Crystal; Case; Theory; Remark; Isotropic ¹¹⁵In hyperfine coupling [MHz]; Principal ¹¹⁵In hyperfine value (smallest in size) [MHz]; Principal ¹¹⁵In hyperfine value (middle in size) [MHz]; Principal ¹¹⁵In hyperfine value (largest in size) [MHz]
amorphous In-Ga-Zn oxide (In:Ga:Zn = 5:1:6); "In atom (neighbours O at 2.04, 2.05 and 2.31 Å; H at 2.13 Å; nearest metal Zn at 2.97 Å; 2.1 Å from the defect) with the most spin in its sphere at an O vacancy holding one H (charge 0; as H on metal; the missing O was bonded to 1 In, 1 Ga and 1 Zn; nearest metals Ga at 2.0 Å, In at 2.1 Å, Zn at 2.5 Å, Zn at 3.3 Å and Zn at 3.7 Å)"; LAK on r2SCAN geometries; "not checked against measurements; a learned potential made the glass; it may ionize in a larger cell; the isotropic part lacks core polarization; this form is never the stable one in HSE06"; 5453; 5343; 5351; 5664
glassy InGaZnO4; "In atom (neighbours O at 2.08, 2.12, 2.15 and 2.16 Å; nearest metal Zn at 3.12 Å; 2.91 Å from the defect) with the most spin in its sphere at an O vacancy holding one H (charge 0; as H on metal; the missing O was bonded to 3 In; nearest metals In at 2.0 Å, In at 2.2 Å, In at 2.3 Å, Zn at 3.1 Å and In at 3.1 Å)"; r2SCAN meta-GGA; "not checked against measurements; a learned potential made the glass; the structure isn't a minimum in HSE06; it may ionize in a larger cell; this method's Ga and In couplings were 30 to 70% too small in two measured radicals; the isotropic part lacks core polarization; this form is never the stable one in HSE06"; 2443; 2376; 2379; 2576
amorphous In-Ga-Zn oxide (In:Ga:Zn = 3:1:1); "In atom (neighbours O at 2.11, 2.16, 2.17, 2.17, 2.22 and 2.35 Å; nearest metal Zn at 2.95 Å; 3.39 Å from the defect) at an O vacancy with one H 2.4 Å away (charge 0; as H on metal; the missing O was bonded to 3 In and 1 Ga; the metals nearest to the vacant site are Ga at 1.6 Å, In at 2.3 Å, In at 2.5 Å, In at 3.6 Å and Ga at 3.8 Å)"; HSE06 on r2SCAN geometries; "not checked against measurements; a learned potential made the glass; it may ionize in a larger cell; this method's Ga and In couplings were 30 to 70% too small in two measured radicals; the isotropic part lacks core polarization; this form is never the stable one in HSE06"; 99.0; 94.0; 94.0; 109
In-Ga-Zn oxide (amorphous, 2:3:1 metal atomic ratio); "In atom (neighbours O at 2.12, 2.15, 2.17, 2.21 and 2.38 Å; H at 2.08 Å; nearest metal Ga at 2.92 Å; 2.08 Å from the defect) at an O vacancy with one H 3.3 Å away (charge 0; as H on metal; the missing O was bonded to 2 In, 1 Ga and 1 Zn; the metals nearest to the vacant site are In at 1.9 Å, In at 2.0 Å, In at 2.6 Å, In at 2.8 Å and Ga at 3.4 Å)"; HSE06 on r2SCAN geometries; "not checked against measurements; a learned potential made the glass; this method's Ga and In couplings were 30 to 70% too small in two measured radicals; the isotropic part lacks core polarization; this form is never the stable one in HSE06"; 37.7; 36.7; 36.8; 39.6